Calculated properties

Q: What does optB88-vdW//rev-vdW-DF2 give for the reaction Al(C2H5)* → Al* + C2H5* on Al/Ni-terminated NiAl(110) (remark: this method puts whole depositions too far uphill)?
A: The reaction energy at infinite separation of the adsorbed species is 1.20 eV.

Q: What does RPBE//rev-vdW-DF2 give for bromine transfer from adsorbed SiHBr$_{3}$ to the Si-terminated (10$\bar{1}$1) surface of hexagonal MoSi$_{2}$ to form adsorbed SiHBr$_{2}$ (remark: not checked against measurements; the surface itself rearranges)?
A: The reaction energy at infinite separation of the adsorbed species is -0.45 eV.

Q: What does RPBE//rev-vdW-DF2 give for the reaction HCHO* → HCO* + H* on Si-terminated NbSi2(10-12) (remark: not checked against measurements; the surface itself rearranges)?
A: The reaction energy at infinite separation of the adsorbed species is 0.33 eV.

Q: What does r2SCAN+rVV10//rev-vdW-DF2 give for cyclo[CCCH$_{2}$CH$_{2}$CCHCH$_{2}$CH$_{2}$]* + O* → cyclo[CCCH$_{2}$CH$_{2}$CCCH$_{2}$CH$_{2}$]* + OH* on Ir(211) (remark: not checked against measurements)?
A: The reaction energy at infinite separation of the adsorbed species is 0.26 eV.

Q: What does optB88-vdW//r2SCAN+rVV10 give for the reaction [CHO2]* + MoCl5 → Cl* + [CHO2]MoCl4* at a full inhibitor layer of HCOOH (bound by HCOOH → CHO2* + ½ H2; 7.2 per nm²) on Mo(110) (clean surface) (lateral cell area: 1.54 nm²) (remark: not checked against measurements)?
A: The ΔE$_{rxn}$ (separated reactants → adsorbed products) is -0.89 eV.

Q: What does r2SCAN+rVV10//rev-vdW-DF2 give for the conversion of Zn(C$_{2}$H$_{5}$)* + H* to Zn* + C$_{2}$H$_{6}$* over the copper (111) surface (remark: this method puts whole depositions too far uphill)?
A: The reaction energy at infinite separation of the adsorbed species is -0.13 eV.

Q: What does RPBE//rev-vdW-DF2 give for the reaction Ni(CH3CH(CH3)NCHCHNC(CH3)CH3)(iPr-dad)* → Ni(iPr-dad)* + CH3CH(CH3)NCHCHNC(CH3)CH3* on Ni/Si-terminated NiSi(111) (iPr-dad: 1,4-diisopropyl-1,4-diazabutadiene) (remark: this method puts whole depositions too far uphill; the surface itself rearranges)?
A: The reaction energy at infinite separation of the adsorbed species is -1.50 eV.

Task: estimate the optB88-vdW//rev-vdW-DF2 result for the reaction cyclo[C(CH)CHCHCHCH]* + O* → cyclo[C(C)CHCHCHCH]* + OH* on Rh(111) (remark: not checked against measurements).
Answer: reaction energy at infinite separation of the adsorbed species 0.32 eV

Q: What does rev-vdW-DF2 on r2SCAN+rVV10 geometries give for the reaction Si-O + HF → Si-F + H-O of one molecule with one Si-O bond in SiOₓ (amorphous, x = 1.5, cell formula Si$_{44}$O$_{66}$) (site selected as typical, Si–O distance 1.64 Å, first shell of 4 O for the attacked Si and 2 Si for the leaving O, Si–O–Si = 124°) (remark: the same calculation in r2SCAN+rVV10 missed its lab check on reaction energies; the glass is a bond-switching model)?
A: The reaction energy relative to the gas-phase molecule and the pristine glass (negative = exothermic) is 0.40 eV.

Task: estimate the optB88-vdW//r2SCAN+rVV10 result for the reaction N-H* + Mo(NtBu)2(NMe2)2 → N-Mo(NtBu)(NHtBu)(NMe2)2* (Mo(NtBu)2(NMe2)2 = bis(tert-butylimido)bis(dimethylamido)molybdenum) on a-Si$_{3}$N$_{4}$ surface bearing 4.3 NH$_{2}$ groups and 4.3 NH groups per nm² (lateral cell area: 2.33 nm²) (remark: not checked against measurements; its edge-sharing tetrahedra may be unusually reactive; one patch of a glass that a learned potential made; the slab has a lower form).
Answer: ΔE$_{rxn}$ (separated reactants → adsorbed products) -0.91 eV

Task: estimate the rev-vdW-DF2 result for the reaction CH3C(CH3)CH3* → CH3CCH3* + CH3* on N/Ti-terminated TiN(100) (remark: not checked against measurements).
Answer: reaction energy at infinite separation of the adsorbed species 1.27 eV

Q: What does RPBE//rev-vdW-DF2 give for the reaction N2O* → NO* + N* on Co(0001) (remark: not checked against measurements)?
A: The reaction energy at infinite separation of the adsorbed species is -1.63 eV.

Task: estimate the optB88-vdW//r2SCAN+rVV10 result for the reaction O-H* + Ru(EtCp)(NC4H4) → O-Ru(NC4H4)* + EtCpH (Ru(EtCp)(NC4H4) = (ethylcyclopentadienyl)(pyrrolyl)ruthenium) on amorphous Ta$_{2}$O$_{5}$ with 4.7×10¹⁴ OH/cm² (lateral cell area: 1.27 nm²) (remark: not checked against measurements; one patch of a glass that a learned potential made; the slab has a lower form).
Answer: ΔE$_{rxn}$ (separated reactants → adsorbed products) -0.62 eV, reaction energy including product desorption, relative to the separated reactants 0.95 eV and gaseous product desorption energy 1.57 eV

Task: estimate the HSE06-D3(BJ)//r2SCAN+rVV10 result for the reaction O-H* + HfCp2Me2 → O-Hf(C5H5)2Me* + CH4 (HfCp2Me2 = bis(cyclopentadienyl)dimethylhafnium) at a full inhibitor layer of acetylacetone (enol) (bound by Hacac + OH* → C5H7O2* + H2O; 3.3 per nm²), less one molecule per cell, on amorphous HfO$_{2}$ with 6.7×10¹⁴ OH/cm² (lateral cell area: 1.19 nm²) (remark: not checked against measurements; one patch of a glass that a learned potential made; the separated products may be too high).
Answer: reaction energy including product desorption, relative to the separated reactants -0.28 eV

Q: What does rev-vdW-DF2 give for the reaction Al(CH3CH(CH2)CH3)(Cp)* → Al(CH3CH(CH2)CH3)* + (Cp)* on Al-terminated θ-CuAl2(001) (remark: this method puts whole depositions too far uphill; a bond is so stretched that an adsorbate may be little more than its pieces)?
A: The reaction energy at infinite separation of the adsorbed species is -0.19 eV.

Task: estimate the r2SCAN on r2SCAN+rVV10 geometries result for the reaction Si-O + NH3 → Si-NH2 + H-O of one molecule with one Si-O bond in amorphous SiOC (9 at.% C, no H, modeled as Si$_{42}$C$_{10}$O$_{64}$) (site selected as typical, Si–O distance 1.61 Å, first shell of 4 O for the attacked Si and 2 Si for the leaving O, Si–O–Si = 129°) (remark: the same calculation in r2SCAN+rVV10 missed its lab check on reaction energies; the glass is a bond-switching model; the attacked bond doesn't fully break).
Answer: reaction energy relative to the gas-phase molecule and the pristine glass (negative = exothermic) 1.04 eV

Q: What does optB88-vdW//rev-vdW-DF2 give for the surface reaction CCHCH(O)CHCCC_ads → CCHCH(O)CHCC_ads + C$_{ads}$ over Ru(10$\bar{1}$1) (remark: not checked against measurements)?
A: The reaction energy at infinite separation of the adsorbed species is -0.76 eV.

Task: estimate the r2SCAN+rVV10 result for the reaction O-H* + SiH3(nBu) → O-SiH2(nBu)* + H2 (SiH3(nBu) = butylsilane) on amorphous Al$_{2}$O$_{3}$ with 7.2×10¹⁴ OH/cm² (lateral cell area: 1.11 nm²) (remark: not checked against measurements; one patch of a glass that a learned potential made; the slab has a lower form).
Answer: ΔE$_{rxn}$ (separated reactants → adsorbed products) -1.18 eV, reaction energy including product desorption, relative to the separated reactants -1.04 eV and gaseous product desorption energy 0.13 eV

Q: What does r2SCAN+rVV10//rev-vdW-DF2 give for the reaction Ti(CH3)2Cp2* → Ti(CH2)(CH3)Cp2* + H* on Si-terminated TiSi(210) (axes b < c < a) (remark: this method puts whole depositions too far uphill)?
A: The reaction energy at infinite separation of the adsorbed species is -0.41 eV.

Q: What does rev-vdW-DF2 on r2SCAN+rVV10 geometries give for the reaction Si-N + H2O → Si-OH + H-N of one molecule with one Si-N bond in hydrogenated amorphous silicon nitride (SiN:H) with 20% H (modelled as Si44N62H26) (at one 1.71 Å bond picked as typical, with the attacked Si bonded to 4 N, and the leaving N to 3 Si at angles of 111° and 131° to the bond) (remark: the same calculation in r2SCAN+rVV10 missed its lab check on reaction energies; the glass is a bond-switching model; other bonds change too; the attacked bond doesn't fully break)?
A: The reaction energy relative to the gas-phase molecule and the pristine glass (negative = exothermic) is 1.09 eV.

Q: What does rev-vdW-DF2 give for dissociation of adsorbed SiClF into adsorbed SiF and an adsorbed Cl atom on Si-terminated PtSi(011) (axes b < a < c) (remark: not checked against measurements)?
A: The reaction energy at infinite separation of the adsorbed species is -0.38 eV.

Q: What does RPBE//rev-vdW-DF2 give for the reaction W(cyclo[CCHCHCHCHCH])* → W* + cyclo[CCHCHCHCHCH]* on Si-terminated tetragonal WSi2(112) (remark: this method puts whole depositions too far uphill)?
A: The reaction energy at infinite separation of the adsorbed species is 1.16 eV.

Task: estimate the r2SCAN+rVV10//rev-vdW-DF2 result for surface decomposition of RuH$_{2}$(PF$_{3}$)* to RuH(PF$_{3}$)* + H* on the Al termination of RuAl(100) (remark: this method puts whole depositions too far uphill).
Answer: reaction energy at infinite separation of the adsorbed species 0.97 eV

Task: estimate the r2SCAN+rVV10//rev-vdW-DF2 result for the reaction CH3C* → CH2C* + H* on Al/Sc-terminated Al3Sc(111) (remark: not checked against measurements).
Answer: reaction energy at infinite separation of the adsorbed species -0.12 eV